Computed values

HSE06 hybrid DFT gives GaNiIr$_2$ in P4/mmm an E$_f$ of -0.26 eV per atom.

In the lab, GaAsO4 (P3121) shows a formation enthalpy of -240.6 kcal/mol (298 K). DFT-LDA gives gallium orthoarsenate in Cmmm an E$_f$ of -1.82 eV per atom.

r2SCAN meta-GGA predicts that ZnCuNiTa in F$\bar{4}$3m has an E$_f$ of -0.12 eV per atom.

DFT (PBEsol) gives Sc2GaN3 in P21/m an E$_f$ of -1.41 eV per atom.

DFT (PBEsol) gives ZnPbMg$_2$Se$_4$ in I$\bar{4}$2m an E$_f$ of -0.81 eV per atom.

PET-OMat-S (machine-learned potential) gives AlTi$_2$C in R3m an E$_f$ of -0.72 eV per atom.

DFT (PBEsol) predicts that LuInB2O6 in R-3 has an E$_f$ of -2.64 eV per atom.

DFT (PBEsol) predicts that Ag$_3$NaK$_4$O$_4$ in I$\bar{4}$2m has an E$_f$ of -0.65 eV per atom.